Calculated properties

[HSE06 hybrid DFT] 4H-silicon carbide, C–S defect pair (C_i–S_C) (remark: S_C–C_i(+3) is lower with its parts further apart; the host may rearrange around S_C–C_i(+3); shallow levels aren't counted): max. stable charge state = 3 e
[r2SCAN+rVV10 with HSE06 band edges] Cd4TeSeS2 (I-42m), F dopant on a Te site, under the most favorable growth conditions for the defect: formation energy at the VBM for charge state +1 = -0.13 eV, formation energy at the VBM for charge state -1 = 2.76 eV